Computed values

We ran RPBE on r²SCAN+rVV10 geometries on a shorted capacitor of wurtzite Al0.67Sc0.33N (0001) between Mo(110) electrodes (8 cation planes thick, ordered alloy with zigzag chains of the rarer cation, bcc Mo strained to fit the film, abrupt single-domain model, with 1/3 N removed for each outermost cation at its top interface, polarized toward the top interface) (remark: not checked against measurements) and found that its through-thickness electric field in the film (positive along P, negative against it) is -0.2 MV/cm. When the gas-phase dissociative electron attachment e⁻ + Ta(CH2SiMe3)Cl4 → TaCl4⁻ + CH2SiMe3 is calculated with ωB97M-V//ωB97X-D3(BJ) (remark: not checked against measurements; a ground state's spin is unsure), the thermochemical reaction threshold ΔE(0 K) is 0.63 eV. We ran r²SCAN ΔSCF on F on O's site next to Ge on Y's site in cubic Y2O3 (space group Ia-3) (charge -2, on the Y site with 6 O at 2.25 to 2.33 Å, atom: Y with 5 O at 2.19 to 2.38 Å and 1 F at 2.20 Å, 2.2 Å from the defect) (remark: such values missed their lab check, which had only other elements) and found that its Y 3d core-level shift relative to the same site in the perfect crystal is -0.55 eV, its Y 3d core-level binding energy shift relative to the average over Y sites in the perfect crystal is -0.47 eV, its initial-state contribution to the Y 3d core-level shift relative to the same site in the perfect crystal is -0.41 eV and its core-hole screening component of the yttrium 3d XPS chemical shift vs. the same crystallographic site in the defect-free crystal is -0.14 eV. When a Zn atom (bonded to 4 O at 1.89 to 2.04 Å) in amorphous InZnO_x (In/Zn = 1/3) (melt-quench model no. 6, without defects) is calculated with HSE06 on r²SCAN geometries (remark: such values missed their lab check; a learned potential made the glass), the QCC C_Q for Zn-67 is 24.1 MHz. When C interstitial near the nitrided SiO2–4H-SiC(11-20) interface (site 0.1 Å deep on the a-SiO2 side of interface 2, coordination 1 H + 1 N + 1 Si for q = +2, 1 O + 2 Si for q = -2) is calculated with r2SCAN (remark: one site in one model; one charge is only metastable; includes a wider rearrangement of the stack; its rebonding leaves an atom further out short of a bond; the defect moves or rebonds away from this site; not converged with the cell's size; the same calculation in HSE06 missed its lab check), the Et − Ev (0/-2), 4H-SiC is 3.09 eV. We ran r²SCAN ΔSCF on r²SCAN+rVV10 geometries on a C atom (in C12H30N4W; bonded to 3 H and C; 2.4 Å above the adsorbate-free surface's top heavy atom; one of 3 alike) of reacted W(NtBu)2(NMe2)2 (turned into C12H31N4OW (with OH from the slab, on Hf and O)) on hydroxylated (-111) face of monoclinic-phase HfO2 bearing 2.3 terminal and 2.3 bridging OH groups per square nanometer (θ = 0.57 nm⁻²) (remark: not checked against measurements; other products may be lower) and found that its core-level C 1s binding-energy shift (relative to C bonded to 3 H and C in gaseous W(NtBu)2(NMe2)2) is -0.55 eV, its initial-state part of the C 1s shift (relative to C bonded to 3 H and C in gaseous W(NtBu)2(NMe2)2) is 0.36 eV and its final-state (screening) part of the C 1s shift (relative to C bonded to 3 H and C in gaseous W(NtBu)2(NMe2)2) is -0.91 eV. When crystalline ZnSe (F-43m) containing 6.25 As_Se impurities per hundred Se sites (1.4×10²¹ cm⁻³) (periodically doped with neutral impurities, r2SCAN cell parameters from before doping, excluding SOC) is calculated with TASK on r²SCAN geometries (remark: not checked against measurements), the change in energy with doping of the lowest level arising from valence band edge splitting is -0.480 eV, the spectral weight carried by the lowest component of the split valence band maximum is 19 %, the Ev(doped) − Ev(undoped) for the second-lowest sublevel of the split edge is 0.314 eV and the weight of the second-lowest split VBM level in the spectral function is 80 %. When a Zn atom (neighbours O at 1.98, 1.99 and 2.08 Å; H at 1.62 Å; nearest metal Zn at 2.73 Å; 1.62 Å from the defect) at an O vacancy holding two H (charge 0; as two H on metals; the missing O was bonded to 2 In and 2 Zn; nearest metals Zn at 2.0 Å, In at 2.1 Å, Zn at 2.5 Å, In at 2.7 Å and In at 3.4 Å) in amorphous InZnO_x (In/Zn = 1/1) is calculated with LAK on r²SCAN geometries (remark: such values missed their lab check; a learned potential made the glass; the structure isn't a minimum in HSE06), the QCC C_Q for Zn-67 is -19.0 MHz and the quadrupolar asymmetry parameter ηQ is 0.67.